DFT results

Within ωB97X-D3(BJ), the gas-phase Al(CH₃)₂Cl + SnCl₄ ligand-exchange product complex before dissociation into Al(CH₃)Cl₂ and Sn(CH₃)Cl₃ (in the singlet electronic state) is found to have an entropy minus the summed entropies of the isolated reactants, all at 1 bar and 298 K of -166.3 J/(mol K), an aluminum–chlorine interatomic distance for the additional bond joining the reactants of 2.36 Å, a MBO(Al–Cl) for the additional bond between reactants 1 and 2 of 0.54 and a Hirshfeld charge of the first reactant fragment of 0.02 e.
A Ge_{Se} center in ordered Mg₀.₁₂₅Zn₀.₈₇₅Se [F4̄3m] (ordered alloy, 16e site, CN = 4 (Zn), mean bond 2.47 Å) was studied in HSE06 hybrid DFT, where its closest germanium–zinc distance, charge state 0 equals 2.39 Å, its germanium displacement from the lattice site in the 0 charge state equals 0.12 Å, its closest germanium–zinc distance, charge state -1 equals 2.37 Å, its germanium displacement from the lattice site in the -1 charge state equals 0.09 Å, its closest germanium–zinc distance, charge state -2 equals 2.34 Å and its germanium displacement from the lattice site in the -2 charge state equals 0.03 Å.